{"formula": "Co3 P2 Y1", "sg": "Pmmn", "xc": "r²SCAN", "mean Bader charge (Y) [e]": 1.71, "mean Bader charge (Co) [e]": -0.01, "mean Bader charge (P) [e]": -0.85}
{"formula": "Fr2 P2 Si1", "sg": "Ibam", "xc": "r2SCAN+rVV10", "mean Bader charge (Fr) [e]": 0.75, "mean Bader charge (Si) [e]": 1.90, "mean Bader charge (P) [e]": -1.70}
{"formula": "YNbGa", "sg": "P4/nmm", "xc": "r²SCAN", "mean Bader charge (Y) [e]": 1.58, "mean Bader charge (Nb) [e]": 0.17, "mean Bader charge (Ga) [e]": -1.75}
{"formula": "Fe1 S1", "sg": "Cmme", "xc": "r2SCAN+rVV10", "mean Bader charge (Fe) [e]": 0.90, "mean Bader charge (S) [e]": -0.90}
{"formula": "Ca2 O8 Tc3", "sg": "C2/m", "xc": "r²SCAN", "mean Bader charge (Ca) [e]": 1.62, "mean Bader charge (Tc) [e]": 2.02, "mean Bader charge (O) [e]": -1.16}
{"formula": "Rh1 Ta6 W5", "sg": "Immm", "xc": "r²SCAN", "mean Bader charge (Ta) [e]": 0.81, "mean Bader charge (W) [e]": -0.71, "mean Bader charge (Rh) [e]": -1.33}
{"formula": "C18H36Cl4N8O6Pt", "sg": "P-1", "xc": "r2SCAN+rVV10", "mean Bader charge (N) [e]": -0.95, "mean Bader charge (H) [e]": 0.12, "mean Bader charge (Pt) [e]": 1.23, "mean Bader charge (C) [e]": 0.53, "mean Bader charge (O) [e]": -0.95, "mean Bader charge (Cl) [e]": -0.45}
{"formula": "Nb3WS8", "sg": "R3m", "xc": "r2SCAN+rVV10", "mean Bader charge (Nb) [e]": 1.71, "mean Bader charge (W) [e]": 1.50, "mean Bader charge (S) [e]": -0.83}
{"formula": "Mn1 Ru6 Ta5", "sg": "Immm", "xc": "r²SCAN", "mean Bader charge (Ta) [e]": 1.25, "mean Bader charge (Mn) [e]": 0.68, "mean Bader charge (Ru) [e]": -1.15}
{"formula": "Cs4 Pb1 S12 U3", "sg": "Im-3m", "xc": "r2SCAN+rVV10", "mean Bader charge (Cs) [e]": 0.82, "mean Bader charge (Pb) [e]": 1.15, "mean Bader charge (U) [e]": 2.16, "mean Bader charge (S) [e]": -0.91}
{"formula": "ZrTiNb", "sg": "C2/m", "xc": "r²SCAN", "mean Bader charge (Zr) [e]": 0.65, "mean Bader charge (Ti) [e]": 0.54, "mean Bader charge (Nb) [e]": -1.18}
{"formula": "Ba2 Bi1 Li2 P1", "sg": "P-6m2", "xc": "r2SCAN+rVV10", "mean Bader charge (Li) [e]": 0.85, "mean Bader charge (Ba) [e]": 1.27, "mean Bader charge (Bi) [e]": -2.09, "mean Bader charge (P) [e]": -2.16}
{"formula": "Mg6IrIn2", "sg": "Immm", "xc": "r²SCAN", "mean Bader charge (Mg) [e]": 1.41, "mean Bader charge (Ir) [e]": -4.09, "mean Bader charge (In) [e]": -2.18}
{"formula": "In5 Mg1 Pd6", "sg": "Cmmm", "xc": "r²SCAN", "mean Bader charge (Mg) [e]": 1.61, "mean Bader charge (Pd) [e]": -0.75, "mean Bader charge (In) [e]": 0.58}
{"formula": "Y3Sc2Al3", "sg": "Immm", "xc": "r²SCAN", "mean Bader charge (Y) [e]": 1.30, "mean Bader charge (Al) [e]": -1.68}
{"formula": "WPt5Cu2", "sg": "I4/mmm", "xc": "r²SCAN", "mean Bader charge (W) [e]": 1.44, "mean Bader charge (Pt) [e]": -0.43, "mean Bader charge (Cu) [e]": 0.34}
{"formula": "Cu2 Te2 Y7", "sg": "Imm2", "xc": "r²SCAN", "mean Bader charge (Y) [e]": 1.21, "mean Bader charge (Cu) [e]": -2.53, "mean Bader charge (Te) [e]": -1.71}
{"formula": "O5 Sr2 Ti2", "sg": "Cmmm", "xc": "r2SCAN+U", "mean Bader charge (Sr) [e]": 1.57, "mean Bader charge (Ti) [e]": 1.91, "mean Bader charge (O) [e]": -1.39}
{"formula": "As2 Ca2 Fe2 N1", "sg": "C2/m", "xc": "r²SCAN", "mean Bader charge (Ca) [e]": 1.45, "mean Bader charge (Fe) [e]": 0.67, "mean Bader charge (As) [e]": -1.31, "mean Bader charge (N) [e]": -1.62}
{"formula": "Co3RhSe8", "sg": "C2/m", "xc": "r2SCAN+rVV10", "mean Bader charge (Co) [e]": 0.53, "mean Bader charge (Rh) [e]": 0.27, "mean Bader charge (Se) [e]": -0.23}
{"formula": "ordered Hf1.5Ti0.5CAs", "sg": "P3m1", "xc": "r²SCAN", "mean Bader charge (Hf) [e]": 1.85, "mean Bader charge (Ti) [e]": 1.62, "mean Bader charge (C) [e]": -2.16, "mean Bader charge (As) [e]": -1.42}
{"formula": "La3 Na4 Np1 Te8", "sg": "R-3m", "xc": "r2SCAN+rVV10", "mean Bader charge (Na) [e]": 0.86, "mean Bader charge (La) [e]": 1.75, "mean Bader charge (Np) [e]": 1.69, "mean Bader charge (Te) [e]": -1.29}
{"formula": "Ni8SiAs2", "sg": "C2/m", "xc": "r²SCAN", "mean Bader charge (Ni) [e]": -0.01, "mean Bader charge (Si) [e]": 0.59, "mean Bader charge (As) [e]": -0.24}
{"formula": "Cs1 Cu1 S4", "sg": "P212121", "xc": "r2SCAN+rVV10", "mean Bader charge (Cs) [e]": 0.82, "mean Bader charge (Cu) [e]": 0.51, "mean Bader charge (S) [e]": -0.33}
{"formula": "Mn1 Ni3", "sg": "Cmmm", "xc": "r²SCAN", "mean Bader charge (Mn) [e]": 0.58, "mean Bader charge (Ni) [e]": -0.19}
{"formula": "Co2 Ir1 Si1", "sg": "F-43m", "xc": "r²SCAN", "mean Bader charge (Co) [e]": 0.26, "mean Bader charge (Ir) [e]": -1.41, "mean Bader charge (Si) [e]": 0.88}
{"formula": "ordered Mg0.4Cd0.6Te0.2S0.8", "sg": "I-4m2", "xc": "r2SCAN+rVV10", "mean Bader charge (Mg) [e]": 1.68, "mean Bader charge (Cd) [e]": 0.82, "mean Bader charge (Te) [e]": -0.62, "mean Bader charge (S) [e]": -1.30}
{"formula": "Ca2 Cl8 Fe1 Pb1", "sg": "P2/m", "xc": "r2SCAN+U+rVV10", "mean Bader charge (Ca) [e]": 1.60, "mean Bader charge (Pb) [e]": 1.36, "mean Bader charge (Fe) [e]": 1.40, "mean Bader charge (Cl) [e]": -0.75}
{"formula": "C6H12CuN2O8", "sg": "Fdd2", "xc": "r2SCAN+rVV10", "mean Bader charge (N) [e]": -1.23, "mean Bader charge (H) [e]": 0.37, "mean Bader charge (Cu) [e]": 1.30, "mean Bader charge (C) [e]": 1.12, "mean Bader charge (O) [e]": -1.25}
{"formula": "ordered Hf0.5Zr0.5Ta2", "sg": "F-43m", "xc": "r²SCAN", "mean Bader charge (Hf) [e]": 1.22, "mean Bader charge (Zr) [e]": 1.27, "mean Bader charge (Ta) [e]": -0.62}
{"formula": "As1 Br5 Cl6", "sg": "P-1", "xc": "r2SCAN+rVV10", "mean Bader charge (As) [e]": 1.83, "mean Bader charge (Br) [e]": 0.09, "mean Bader charge (Cl) [e]": -0.38}
{"formula": "BaBi3Sb", "sg": "P-1", "xc": "r2SCAN+rVV10", "mean Bader charge (Ba) [e]": 1.28, "mean Bader charge (Bi) [e]": -0.21, "mean Bader charge (Sb) [e]": -0.64}